Calculated properties

## La-Ni-Sn compound LaNi2Sn2 (I4/mmm, no. 139), at a pressure of 8 GPa
DFT (PBEsol) results
DOS near E_F (about ±0.2 eV): 0.758 states/eV per atom